Simulation summary

Calculations on BCT-ZnO (at p = 6 GPa) with GW (G0W0@PBEsol) yield a calculated min. direct gap of 2.080 eV. In the lab, ZnO (adamantine, P63mc) at ambient pressure shows a band gap of 3.3 eV (300 K).
With HSE06@PBE, we obtain for tetragonal Ba1 F4 Sr1 (P4/mmm, No. 123) a calculated min. direct gap of 8.634 eV.
With PBE, we obtain for rhombohedral Ge1 Mg2 O6 Ti1 (R3, No. 146) ((0001)-plane biaxial strain: -1%) a calculated min. direct gap of 3.478 eV.
Calculations on trigonal C2 Si1 Zr1 (P3m1, No. 156) with PBE yield a calculated min. direct gap of 0.795 eV.